Calculated properties

According to PET-MAD-S 1.6+D3(BJ) (machine-learned potential), neutral In$_\text{Ga}$ (site 2 of 5) in In$_3$Ga$_5$Te$_3$Se$_5$ in P3m1, No. 156 (48-atom host supercell, chemical potentials taken from the elemental phases) has a defect formation enthalpy ΔH$_f$ of -0.10 eV.
At the GGA-PBE level, neutral Vac$_\text{C}$ (next to 2 Nb and 4 Ta) in TaNb$_2$C$_3$ in I4/mmm, No. 139 (30-atom host supercell, chemical potentials taken from the elemental phases) shows a defect formation enthalpy ΔH$_f$ of 0.51 eV.
At the DFT-LDA level, neutral Vac$_\text{Mo}$ in TiMo in Cmmm, No. 65 (supercell size: 32 atoms, chemical potential limit: Mo-rich) shows a defect formation enthalpy ΔH$_f$ of 3.00 eV.
According to PET-OMat-S (machine-learned potential), neutral Vac$_\text{Mg}$ (site 7 of 8) in Mg$_8$S$_7$Se in P3m1, No. 156 (48-atom host supercell, chemical potentials taken from the elemental phases) has a defect formation enthalpy ΔH$_f$ of 5.46 eV.
According to r2SCAN meta-GGA, a neutral Cu vacancy (site 1 of 2) in famatinite Cu3SbS4 in I-42m (32-atom cell, from the pure elements) has a defect formation enthalpy ΔH$_f$ of 0.74 eV.
According to GGA-PBE, neutral Li$_\text{i}$ in barium peroxide in Immm, No. 71 (24-atom supercell at -1.6% equibiaxial strain parallel to (100), O-rich growth conditions) (remark: doubtful: it includes the strain energy of another functional's geometry) has a defect formation enthalpy ΔH$_f$ of 1.72 eV.
At the SevenNet-0 (machine-learned potential) level, neutral Zr$_\text{Ge}$ in HfZrGe$_2$O$_8$ in P422, No. 89 (24-atom host supercell, chemical potentials taken from the elemental phases) shows a defect formation enthalpy ΔH$_f$ of -4.33 eV.
According to PW91, neutral Cu$_\text{i}$ in cadmium(II) oxide in Fm$\bar{3}$m, No. 225 (supercell size: 32 atoms, chemical potential limit: Cd-rich) (remark: doubtful: it includes the strain energy of another functional's geometry) has a defect formation enthalpy ΔH$_f$ of 2.39 eV.
At the r2SCAN meta-GGA level, neutral Vac$_\text{S}$ in HfSSe in P3m1, No. 156 (referenced to the elemental phases, 27 atoms per supercell, biaxial ε$_∥$ = +1.5% in (0001)) (remark: doubtful: it includes the strain energy of another functional's geometry) shows a defect formation enthalpy ΔH$_f$ of 4.36 eV.
According to SevenNet-0 (machine-learned potential), a neutral Ta-on-Nb antisite in TaNbAsP in Imm2 (36-atom cell, from the pure elements) has a defect formation enthalpy ΔH$_f$ of 0.22 eV.
According to optB88-vdW, neutral Co$_\text{Au}$ in Zr$_4$CoAu in I422, No. 97 (24-atom host supercell, chemical potentials taken from the elemental phases) (remark: doubtful: it includes the strain energy of another functional's geometry) has a defect formation enthalpy ΔH$_f$ of -0.04 eV.
According to GGA-PBE, a neutral Mn vacancy in MnS in R-3m (28-atom cell, Mn-rich) has a defect formation enthalpy ΔH$_f$ of 0.95 eV.
At the PET-OMat-S+D3(BJ) (machine-learned potential) level, neutral P$_\text{Ga}$ (site 1 of 2) in In$_2$Ga$_2$AlP$_5$ in Cm, No. 8 (30-atom host supercell, chemical potentials taken from the elemental phases) shows a defect formation enthalpy ΔH$_f$ of 2.36 eV.
At the PET-OMAD-S (machine-learned potential) level, neutral Ti$_\text{Te}$ (next to 2 Ti and 1 Zr) in ZrTi$_2$SnTe$_8$ in P2/m, No. 10 (24-atom host supercell, chemical potentials taken from the elemental phases) (remark: doubtful: it includes the strain energy of another functional's geometry) shows a defect formation enthalpy ΔH$_f$ of 1.83 eV.
At the rev-vdW-DF2 level, a neutral Sc vacancy in Sc2Ge2Te5 in P-3m1 (36-atom cell, from the pure elements) shows a defect formation enthalpy ΔH$_f$ of 4.25 eV.
At the MACE-MPA-0 (machine-learned potential) level, neutral Al$_\text{i}$ in aluminum arsenide in Imm2, No. 44 (32-atom supercell at -1.6% equibiaxial strain parallel to (110), Al-rich growth conditions) shows a defect formation enthalpy ΔH$_f$ of 1.93 eV.
According to PBEsol+D3(BJ), a neutral As-on-S antisite (next to 1 P) in Na6AsPS8 in P-4 (32-atom cell, from the pure elements) (remark: doubtful: it includes the strain energy of another functional's geometry) has a defect formation enthalpy ΔH$_f$ of 2.69 eV.
At the GGA-PBE level, neutral Vac$_\text{Nb}$ in TaNbC in P3m1, No. 156 (27-atom host supercell, chemical potentials taken from the elemental phases) (remark: doubtful: it includes the strain energy of another functional's geometry) shows a defect formation enthalpy ΔH$_f$ of 4.72 eV.
According to PBE+D3(BJ), neutral Ga$_\text{i}$ in Ga$_4$Te$_2$SeS in P3m1, No. 156 (32-atom host supercell, chemical potentials taken from the elemental phases) (remark: doubtful) has a defect formation enthalpy ΔH$_f$ of 1.21 eV.
At the GGA-PBE level, neutral Li$_\text{Nb}$ in Li$_2$NbSbO$_6$ in R3, No. 146 (40-atom host supercell, chemical potentials taken from the elemental phases) shows a defect formation enthalpy ΔH$_f$ of 11.65 eV.
At the GGA-PBEsol level, neutral Ge$_\text{Si}$ in SnSiGe$_2$ in R3m, No. 160 (28-atom host supercell, chemical potentials taken from the elemental phases) (remark: doubtful: it includes the strain energy of another functional's geometry) shows a defect formation enthalpy ΔH$_f$ of -0.18 eV.
According to PET-OMat-S (machine-learned potential), a neutral Te-on-Se antisite in Pb2SeTe in R-3m (32-atom cell, from the pure elements) has a defect formation enthalpy ΔH$_f$ of 0.35 eV.
According to PBE+D3(BJ), neutral Ta$_\text{Mo}$ in MoTaS$_2$Se$_2$ in P$\bar{6}$m2, No. 187 (24-atom host supercell, chemical potentials taken from the elemental phases) has a defect formation enthalpy ΔH$_f$ of -0.19 eV.
According to SCAN, neutral Vac$_\text{O}$ (next to 1 Al and 2 Ga) in InGa$_2$AlO$_6$ in Cm, No. 8 (30-atom host supercell, chemical potentials taken from the elemental phases) (remark: doubtful: it includes the strain energy of another functional's geometry) has a defect formation enthalpy ΔH$_f$ of 5.67 eV.